{"compound": "aluminum nitride", "system": "vacancy–Si complex (V(Al)–Si(Al)), charge -1, spin 1/2, about C1 symmetry, nucleus: Al with 4 N at 1.89 to 1.90 Å, 4.62 Å from the atom with the most spin", "method": "HSE06", "remark": "the isotropic part lacks core polarization", "principal ²⁷Al hyperfine value (smallest in size) [MHz]": 4.26, "principal ²⁷Al hyperfine value (middle in size) [MHz]": 4.28, "principal ²⁷Al hyperfine value (largest in size) [MHz]": 7.49}
{"compound": "α-Al2O3", "space_group": "R-3c", "system": "Ag on Al's site, charge -1, spin 1/2, about C1 symmetry, nucleus: Al with 6 O at 1.82 to 2.01 Å, 2.83 Å from the atom with the most spin", "method": "HSE06", "remark": "the isotropic part lacks core polarization", "principal ²⁷Al hyperfine value (smallest in size) [MHz]": -4.14, "principal ²⁷Al hyperfine value (middle in size) [MHz]": -5.45, "principal ²⁷Al hyperfine value (largest in size) [MHz]": -5.92}